{"formula": "Hf3TiCN3", "sg": "P4mm", "case": "+1% biaxial strain in the (110) plane", "xc": "PBE", "electronic density of states near the Fermi level (within about 0.2 eV) [states/eV per atom]": 0.330, "strain energy [meV atom⁻¹]": 4.073, "mean in-plane stress (negative in compression) [GPa]": 5.580}
{"formula": "CNZr2", "sg": "R-3m, no. 166", "case": "(0001)-plane biaxial strain: +1.5%, cell clamped out of plane", "xc": "PBE", "electronic density of states near the Fermi level (within about 0.2 eV) [states/eV per atom]": 0.263, "avg. Fermi velocity vF [10⁵ m/s]": 7.885, "strain energy [meV atom⁻¹]": 9.721, "mean in-plane stress (negative in compression) [GPa]": 8.133}
{"formula": "Nb2Se5", "sg": "I4/mmm", "case": "at 3 GPa", "xc": "GFN1-xTB (tight binding)", "remark": "doubtful: it relaxed to a cell whose proportions differ from the given one's by over 8%", "electronic density of states near the Fermi level (within about 0.2 eV) [states/eV per atom]": 0.850}
{"formula": "HfMoS3Te", "sg": "P3m1", "case": "+1% biaxial strain in the (0001) plane", "xc": "rev-vdW-DF2", "electronic density of states near the Fermi level (within about 0.2 eV) [states/eV per atom]": 0.274, "strain energy [meV atom⁻¹]": 2.681, "mean in-plane stress (negative in compression) [GPa]": 2.022}
{"formula": "VW", "sg": "Pm-3m, no. 221", "xc": "r2SCAN", "electronic density of states near the Fermi level (within about 0.2 eV) [states/eV per atom]": 0.799, "avg. Fermi velocity vF [10⁵ m/s]": 5.731}
{"formula": "LiMn2NaS4", "sg": "Pm, no. 6", "case": "(001) biaxial strain, ε = -1.5%", "xc": "PBE", "electronic density of states near the Fermi level (within about 0.2 eV) [states/eV per atom]": 0.498, "spin polarization around the Fermi energy [%]": 99.99, "largest on-site spin moment [μB]": 3.720, "strain energy [meV atom⁻¹]": 1.425, "mean in-plane stress (negative in compression) [GPa]": -0.747}
{"formula": "Cr3Si-type GeV3", "case": "(001) biaxial strain, ε = -4.5%", "xc": "LDA", "electronic density of states near the Fermi level (within about 0.2 eV) [states/eV per atom]": 0.921, "strain energy [meV atom⁻¹]": 51.47, "mean in-plane stress (negative in compression) [GPa]": -18.13}
{"formula": "Cu3Se2", "sg": "Cmm2, no. 35", "case": "(001) biaxial strain, ε = -1.2%", "xc": "SCAN", "electronic density of states near the Fermi level (within about 0.2 eV) [states/eV per atom]": 0.823}
{"formula": "L12 MnNi3", "case": "uniaxial strain ∥ [111]: +2%, transverse dimensions constant", "xc": "PBE", "electronic density of states near the Fermi level (within about 0.2 eV) [states/eV per atom]": 0.991, "spin polarization around the Fermi energy [%]": -3.36, "largest on-site spin moment [μB]": 3.292, "strain energy [meV atom⁻¹]": 4.693, "uniaxial stress σ (positive in tension) [GPa]": 6.386, "experiment": "unstrained MnNi3 (Pm-3m): ordered moment 3.2 μB (for Mn, ordered alloy)"}
{"formula": "LiNbSe3", "sg": "R-3c, no. 167", "xc": "LAK", "remark": "doubtful", "electronic density of states near the Fermi level (within about 0.2 eV) [states/eV per atom]": 0.103}
{"formula": "C3Si2Sn3", "sg": "P3m1, no. 156", "xc": "PBE", "electronic density of states near the Fermi level (within about 0.2 eV) [states/eV per atom]": 0.190}
{"formula": "alpha-AuF6O2", "case": "(001) biaxial strain, ε = +1.5%", "xc": "rev-vdW-DF2", "remark": "doubtful: the average over energy may be far from the value at the Fermi level itself, and can even change the other way", "electronic density of states near the Fermi level (within about 0.2 eV) [states/eV per atom]": 1.012}
{"formula": "In2Ni3Sb2", "sg": "C2/m, no. 12", "xc": "r2SCAN", "electronic density of states near the Fermi level (within about 0.2 eV) [states/eV per atom]": 0.388}
{"formula": "HgNb", "sg": "Pmma, no. 51", "case": "same cell size and shape as NbRh", "xc": "PBE", "electronic density of states near the Fermi level (within about 0.2 eV) [states/eV per atom]": 0.758, "avg. Fermi velocity vF [10⁵ m/s]": 3.644}
{"formula": "WMoN2", "sg": "P63/mmc", "xc": "PBEsol", "electronic density of states near the Fermi level (within about 0.2 eV) [states/eV per atom]": 0.353}
{"formula": "Cu3Ga", "sg": "Pmmm, no. 47", "xc": "PBE", "electronic density of states near the Fermi level (within about 0.2 eV) [states/eV per atom]": 0.295, "avg. Fermi velocity vF [10⁵ m/s]": 9.986}
{"formula": "NTa", "sg": "P63/mmc, no. 194", "case": "same cell size and shape as MoN", "xc": "PBE", "electronic density of states near the Fermi level (within about 0.2 eV) [states/eV per atom]": 0.271}
{"formula": "PbSi3C", "sg": "C2/m", "case": "at 2 GPa", "xc": "LDA", "electronic density of states near the Fermi level (within about 0.2 eV) [states/eV per atom]": 0.219}
{"formula": "MoReS4", "case": "sheet, +1.6% biaxial strain in its plane", "xc": "PBE", "electronic density of states near the Fermi level (within about 0.2 eV) [states/eV per atom]": 0.589, "strain energy [meV atom⁻¹]": 3.841, "average in-plane stress σ2D (+ tensile, − compressive) [N/m]": 1.028}
{"formula": "MoReS6W", "case": "sheet, in-plane uniaxial ε = +1.2%, ⊥ shortest lattice translation", "xc": "r2SCAN", "electronic density of states near the Fermi level (within about 0.2 eV) [states/eV per atom]": 0.397, "strain energy [meV atom⁻¹]": 1.291, "σ2D (uniaxial, tensile positive) [N/m]": 1.260}
{"formula": "Fe4N", "sg": "Pm-3m, no. 221", "case": "ε_[001] = +0.5%, uniaxial", "xc": "revPBE", "electronic density of states near the Fermi level (within about 0.2 eV) [states/eV per atom]": 1.274, "spin polarization around the Fermi energy [%]": -34.87, "largest on-site spin moment [μB]": 2.924, "experiment": "unstrained Fe4N (Pm-3m): ordered moment 2 μB (for Fe, face-centre site next to N, approximate)"}
{"formula": "CMn2ReSn", "sg": "P4/mmm, no. 123", "case": "(001) biaxial strain, ε = -0.5%", "xc": "PW91", "electronic density of states near the Fermi level (within about 0.2 eV) [states/eV per atom]": 0.591, "spin polarization around the Fermi energy [%]": -19.01, "largest on-site spin moment [μB]": 1.452}
{"formula": "HfS4W", "sg": "P-6m2, no. 187", "xc": "PBE+D3(BJ)", "remark": "doubtful", "electronic density of states near the Fermi level (within about 0.2 eV) [states/eV per atom]": 0.157}
{"formula": "MoNTi", "sg": "I-4m2, no. 119", "case": "(001) biaxial strain, ε = +1.6%", "xc": "LAK", "electronic density of states near the Fermi level (within about 0.2 eV) [states/eV per atom]": 0.500}
{"formula": "Mo2Ta", "sg": "Fmmm, no. 69", "case": "(001) biaxial strain, ε = +0.75%", "xc": "PBE", "electronic density of states near the Fermi level (within about 0.2 eV) [states/eV per atom]": 0.544, "strain energy [meV atom⁻¹]": 2.009, "mean in-plane stress (negative in compression) [GPa]": 2.643}
{"formula": "Heusler Co2MnSi", "xc": "PBEsol", "electronic density of states near the Fermi level (within about 0.2 eV) [states/eV per atom]": 0.313, "avg. Fermi velocity vF [10⁵ m/s]": 4.995, "spin polarization around the Fermi energy [%]": 98.18, "largest on-site spin moment [μB]": 2.853, "experiment": "ordered moment 3.57 μB (Heusler, for Mn)"}
{"formula": "Hf2Zr2CN3", "sg": "R-3m", "xc": "r2SCAN", "electronic density of states near the Fermi level (within about 0.2 eV) [states/eV per atom]": 0.284}
{"formula": "S3Se3Sn2V", "sg": "P3m1, no. 156", "xc": "LDA", "electronic density of states near the Fermi level (within about 0.2 eV) [states/eV per atom]": 0.271, "spin polarization around the Fermi energy [%]": 61.47, "largest on-site spin moment [μB]": 1.097}
{"formula": "AsCoCr", "sg": "P4/nmm, no. 129", "xc": "r2SCAN+rVV10", "electronic density of states near the Fermi level (within about 0.2 eV) [states/eV per atom]": 0.852, "spin polarization around the Fermi energy [%]": 59.81, "largest on-site spin moment [μB]": 2.595}
{"formula": "NbS2", "case": "sheet, in-plane uniaxial ε = -1.5%, ⊥ shortest lattice translation", "xc": "PBE", "electronic density of states near the Fermi level (within about 0.2 eV) [states/eV per atom]": 0.870, "strain energy [meV atom⁻¹]": 1.938, "σ2D (uniaxial, tensile positive) [N/m]": -1.280}
{"formula": "HfN4Nb2Ta", "sg": "C2/m, no. 12", "case": "uniaxial strain ∥ [100]: +2%, transverse dimensions constant", "xc": "PBE", "electronic density of states near the Fermi level (within about 0.2 eV) [states/eV per atom]": 0.313, "strain energy [meV atom⁻¹]": 5.739, "uniaxial stress σ (positive in tension) [GPa]": 8.412}
{"formula": "NW", "sg": "P63mc, no. 186", "xc": "r2SCAN+rVV10", "electronic density of states near the Fermi level (within about 0.2 eV) [states/eV per atom]": 0.663, "avg. Fermi velocity vF [10⁵ m/s]": 4.027}